iridium tungsten oxide (Ir2WO7) (space group #7)
functional: r2SCAN+rVV10
remark: the magnetic order is undecided
net magnetic moment: 0.02 μB/atom

Ba2FeMnO12Sr2TaW (space group #81)
functional: r2SCAN
net magnetic moment: 0.00 μB/atom

Nd2O10Tb4 (space group #8)
functional: r2SCAN
remark: 4f moments left out
net magnetic moment: 0.00 μB/atom

intermetallic Ni6Zn5Al (space group #10)
functional: r2SCAN
net magnetic moment: 0.00 μB/atom

intermetallic Y3FeNi (space group #12)
functional: LDA
net magnetic moment: 0.00 μB/atom

magnesium tin sulfide (MgSn18S41) (space group #1)
functional: r2SCAN+rVV10
net magnetic moment: 0.00 μB/atom

chromium zinc carbide (Cr2ZnC) (space group #194)
functional: r2SCAN
net magnetic moment: 0.00 μB/atom

dysprosium nickel platinum oxide (DyNiPtO4) (space group #2)
functional: r2SCAN+U
remark: 4f moments left out; the magnetic order is undecided
net magnetic moment: 0.07 μB/atom

ruthenium phosphide (Ru3P4) (space group #31)
functional: r2SCAN+rVV10
net magnetic moment: 0.01 μB/atom

N2O5Zr (space group #2)
functional: r2SCAN+rVV10
net magnetic moment: 0.00 μB/atom

Mg5Te4S (space group I-4m2)
functional: r2SCAN+rVV10
net magnetic moment: 0.00 μB/atom

cobalt hafnium tin oxide (Co2HfSnO6) (space group #7)
functional: r2SCAN+U+rVV10
net magnetic moment: 0.00 μB/atom

potassium sodium phosphide (KNa2P) (space group #225)
functional: LAK
net magnetic moment: 0.00 μB/atom

platinum gold iridium oxide (Pt2Au2IrO5) (space group #12)
functional: r2SCAN
net magnetic moment: 0.01 μB/atom

HgO7Sb2Sr (space group #91)
functional: HSE06
net magnetic moment: 0.00 μB/atom

magnesium cadmium zinc telluride (MgCd2ZnTe4) (space group #121)
functional: HSE06
net magnetic moment: 0.00 μB/atom

rhenium iron aluminum boride (Re4FeAlB2) (space group #187)
functional: r2SCAN
net magnetic moment: 0.00 μB/atom

GeMnO5Sr (space group #164)
functional: r2SCAN+U
net magnetic moment: 0.00 μB/atom

V2Mn3Ge (space group P63/mmc)
functional: r2SCAN
net magnetic moment: 0.61 μB/atom

Hf3Zn2 (space group I4/mmm)
functional: r2SCAN
net magnetic moment: 0.00 μB/atom

LiSc2TaN4 (space group P21/m)
functional: r2SCAN
net magnetic moment: 0.00 μB/atom

copper magnesium chromium telluride (CuMgCrTe3) (space group #47)
functional: r2SCAN+rVV10
net magnetic moment: 0.00 μB/atom

zinc thiogallate (space group #111)
functional: PBEsol
net magnetic moment: 0.00 μB/atom

scandium hafnium nitride (Sc2HfN) (space group #194)
functional: r2SCAN
remark: the magnetic order is undecided
net magnetic moment: 0.20 μB/atom